PBE0@PBE gives the (001) facet of scheelite-type strontium molybdate (12.2 Å thick layer) a calculated Eg (direct) of 6.207 eV.
HSE03 gives a 2D form of Zr2Sn2S4Te3Se a calculated energy band gap of 0.00 eV.
PBEsol predicts that Mn substituting for Ti in D019 Ti3Ga (P63/mmc) (1 in 18) has a ΔE_sub of 0.62 eV.
PBE gives the (010) facet of TiVSi4 (P2_1/m) (3.6 Å thick layer) a work function of 4.42 eV.
PBEsol predicts that Si3Ge2Sn (P3m1) has a lattice parameter a of 4.037 angstrom and a cell parameter along the c axis of 9.877 angstrom.
rVV10 gives Ti4PdPt3SnSi3 (R3m) a CBM effective mass of 0.59 m₀.
revPBE predicts that a V_Si[0] center (site 1 of 6) in Ti3TaSi8 (Cm) (24 atoms/cell) has a mean density of states in a window of roughly ±0.4 eV centred on EF of 0.303 states/eV per atom.
PBE gives the (11-20) surface of TaSi3C4 (P3m1) (7.9 Å film) a work function of 4.17 eV.
r2SCAN gives the (100) facet of LaNiZnSi (Cmmm) (6.2 Å thick layer) (remark: doubtful: it includes the strain energy of another functional's geometry) an E_surf of 1.25 J m-2.
PBEsol gives a Ge_P center (site 3 of 4) in In5P4As (Cm) (1/12 substitution) a calculated ε(lowest unoccupied) − ε(highest occupied) of 0.000 eV.
r2SCAN predicts that the (110) facet of Ni2Au3Al3 (P4mm) (4.6 Å thick layer) has a work function of 4.68 eV.
PBEsol predicts that the (100) surface of Ag2Se (P212121) (4.5 Å film) has an EA of 4.23 eV.